First-principles data

| Compound | Symmetry | System | Functional | Remark | Result |
|---|---|---|---|---|---|
| monoclinic Ga₂O₃ | - | Au_Ga, most stable geometry for each charge state | DFT-HSE06 | not checked against measurements | change in charged-state formation energy at E_F = VBM, q = +2, hydrostatic ΔV/V = -1.5% 74 meV; change in charged-state formation energy at E_F = VBM, q = +2, hydrostatic ΔV/V = +1.5% -75 meV; formation enthalpy change of the defect in charge state +2 with -2% equibiaxial strain in the (001) plane, Fermi energy at the valence-band edge 103 meV; formation enthalpy change of the defect in charge state +2 with +2% equibiaxial strain in the (001) plane, Fermi energy at the valence-band edge 62 meV; formation energy relative to the unstrained crystal at -1% strain under [100] uniaxial stress, charge +2, Fermi energy at the valence band edge -12 meV; formation energy relative to the unstrained crystal at +1% strain under [100] uniaxial stress, charge +2, Fermi energy at the valence band edge 14 meV |
| Si2N2O | Cmc21 | B on Si's site next to interstitial H, in its lowest form at each charge | DFT-HSE06 | not checked against measurements | ΔE_f (q = 0) at a hydrostatic volume change ΔV/V_0 = -1.5% -38 meV; ΔE_f (q = 0) at a hydrostatic volume change ΔV/V_0 = +1.5% 37 meV; formation energy at -2% (001) biaxial strain relative to the unstrained crystal, q = 0 48 meV; formation energy at +2% (001) biaxial strain relative to the unstrained crystal, q = 0 -110 meV; strain-induced shift in formation energy for charge state q = 0, uniaxial stress along [100], ε = -1% 71 meV; strain-induced shift in formation energy for charge state q = 0, uniaxial stress along [100], ε = +1% -81 meV |